Calculated properties

Q: What does HSE give for missing O atom near the interface of amorphous SiO₂ with amorphous InGaZnO₄, atomistic model 2 (2.3 Å deep in the a-InGaZnO₄ layer measured from interface 1, bonded to 1 Ga, 1 In and 1 Zn) (remark: one site in one model; this method missed its lab check)?
A: The isotropic In-115 hyperfine coupling of the atom with the most spin (charge state +1) is 2966.9 MHz.

Task: estimate the HSE result for a near-interface O vacancy with 2 incorporated H atoms in an amorphous Al₂O₃/bixbyite In₂O₃(001) stack (located in bixbyite-type In₂O₃ at a distance of 4.7 Å from interface 1) (remark: one site in one model; the passivant doesn't stay bonded at the defect; this method missed its lab check).
Answer: isotropic In-115 hyperfine coupling of the atom with the most spin (charge state +3) 1052.2 MHz

Task: estimate the HSE result for O vacancy with added H near the amorphous HfO₂/amorphous InGaZnO₄ interface (in the amorphous InGaZnO₄, 1.0 Å away from interface 1) (remark: one site in one model; the passivant doesn't stay bonded at the defect; this method missed its lab check).
Answer: isotropic In-115 hyperfine coupling of the atom with the most spin (charge state +2) 4847.9 MHz